DFT results

Compound; Space group; System; Theory; Remark; Result; measured
MgTiZn2; Fm-3m; (110) surface, 4.5 Å film; HSE12; -; electronic density of states near the Fermi level (within about 0.2 eV) 0.560 states/eV per atom; -
TiRu4Ge3; I4/mmm, tetragonal; -; GGA-PBEsol; -; compression modulus 242 GPa; -
Hf2ZnC; R-3m, rhombohedral; (11-20)-oriented surface, 4.9 Å thin film; r²SCAN; -; surface energy 2.46 J/m²; -
In2GaAl4P7; Imm2; neutral Al-on-In antisite, 28-atom cell, from the pure elements; PET-OMat-S (machine-learned potential); -; E_form -0.82 eV; -
Cs2BiF6; Fm-3m; (111) surface, 5.4 Å film; HSEsol; -; calculated band gap 0.00 eV; -
HfSeTe; Pm, monoclinic; -; HSE12s; doubtful; calculated direct band gap 0.296 eV; -
Hf4TeSe3H4I4; R3m, rhombohedral; -; LDA; doubtful: it includes the strain energy of another functional's geometry; ΔEf -1.12 eV per atom; -
MnIr2Ga4; C2/m; -; HISS; -; calculated band gap 0.00 eV; -
NbMo3S7Se; Cm; neutral S vacancy (site 2 of 7), 24-atom cell; rVV10; -; electronic density of states near the Fermi level (within about 0.4 eV) 0.394 states/eV per atom; -
C; R-3m, rhombohedral; substitutional S atom (S_C) (site 2 of 2), substituted fraction x = 1/52; r2SCAN+rVV10; -; "unit-cell parameter a 2.465 Å; unit cell dimension c 21.14 Å; mean dopant–neighbour distance over the 3 closest atoms 1.720 Å; relative change in volume per atom 4.219 %"; -
La2Au4Ag3; Fmmm; (001) surface, 7.2 Å film; r²SCAN; -; surface energy 0.85 J/m²; -
In2Ga3P2Sb3; Cm, monoclinic; (010)-oriented surface, 8.5 Å thin film; HISS+SOC; -; E_vac − E_CBM 3.74 eV; -
Ba2Ca2PBiO; I4mm, tetragonal; substitutional Sr impurity at the Ba site (Sr_Ba) (6-fold site), substituted fraction x = 1/10; PET-OMAD-S (machine-learned potential); -; substitution energy -0.08 eV; -
Ge5Si3C2; Imm2, orthorhombic; (010)-oriented surface, 5.4 Å thin film; r²SCAN; -; "average nearest-neighbor distance 2.114 Å; slab thickness between the outermost nuclei 4.803 Å; minimum interatomic distance 1.474 Å"; -
Sc2Zn3Al; P63/mmc; (10-10) surface, 9.1 Å film; HSE06; -; electronic density of states near the Fermi level (within about 0.2 eV) 0.656 states/eV per atom; -
Y3Sb2S; P-3m1; Pb substituting for Sb, 1 in 8; r2SCAN+rVV10+SOC; -; electronic density of states near the Fermi level (within about 0.4 eV) 0.279 states/eV per atom; -
ZrPtSe2Te2; P-3m1; neutral Te interstitial, 24-atom cell; r2SCAN+rVV10; -; electronic density of states near the Fermi level (within about 0.4 eV) 0.363 states/eV per atom; -
Fr4TlF5; I4, tetragonal; -; HSE06; -; "unit-cell parameter a 9.599 Å; unit cell dimension c 6.239 Å"; -
Be4Sn4P4Bi3Sb; P1, triclinic; -; AM05; doubtful: it includes the strain energy of another functional's geometry; ΔEf 0.01 eV per atom; -
NbWS3Se; P3m1; Bi substituting for S (site 2 of 6), 1 in 24; GFN1-xTB (tight binding); doubtful: it relaxed to a cell whose proportions differ from the given one's by over 8%; electronic density of states near the Fermi level (within about 0.4 eV) 0.556 states/eV per atom; -
PdTeI; P42/mmc, tetragonal; (001)-oriented surface, 5.6 Å thin film; LDA; -; E_vac − EF 5.14 eV; -
BaPdSn3; -; (100) film, thickness ~10 Å, Ni replacing the outermost Pd atoms; HISS+SOC; -; calculated band gap 0.00 eV; -
NbRu3Ni2Al4; Amm2, orthorhombic; neutral vacancy on the Nb sublattice (V_Nb), 40-site supercell; OFR2; -; electronic density of states near the Fermi level (within about 0.4 eV) 0.336 states/eV per atom; -
BaRhAg2In4; R-3m, rhombohedral; -; PET-OMat-S (machine-learned potential); -; "elastic modulus C44 23.23 GPa; Voigt-Reuss-Hill Poisson ratio ν_VRH 0.342; aggregate compressional wave velocity VP 3.147 km s⁻¹; polycrystalline shear wave velocity 1.542 km s⁻¹; Debye temperature (elastic) 176.2 K"; -
CsCl-type ScPt; -; (110)-oriented surface, 6.9 Å thin film; r²SCAN; -; calculated band gap 0.00 eV; bulk ScPt (CsCl type, Pm-3m): band gap = 0 eV (a metal, no gap)
In5N3P2; R3m, rhombohedral; (11-20)-oriented surface, 5.6 Å thin film; GGA-PBEsol; -; ionization energy 5.09 eV; -
orthorhombic SrZrO3; Pnma, orthorhombic; substitutional Mo impurity at the Zr site (Mo_Zr), dopant: Mo, 25%; PBEsol+U; -; "total magnetization of the cell 2 μ_B; largest on-site spin moment 1.704 μ_B"; -
GaBP2; P-4m2, tetragonal; -; HSE06; -; "calculated maximum gap around the Fermi energy 1.193 eV; calculated energy separation between the highest filled and lowest empty states 1.193 eV"; -
MgCd4S2Te3; R3m, rhombohedral; (11-20)-oriented surface, 6.6 Å thin film; BEEF-vdW; -; ionization energy 5.76 eV; -
Y3Co2; P-3m1, trigonal; (10-10)-oriented surface, 11.9 Å thin film; LDA; doubtful: it includes the strain energy of another functional's geometry; surface energy 1.62 J/m²; -
NbPtS2Te2; P1, triclinic; -; HSE06+D3(BJ); -; electronic density of states near the Fermi level (within about 0.4 eV) 0.416 states/eV per atom; -
TaSSe; R3m; sheet, 4 layers; r2SCAN+rVV10; -; electronic density of states near the Fermi level (within about 0.2 eV) 0.756 states/eV per atom; -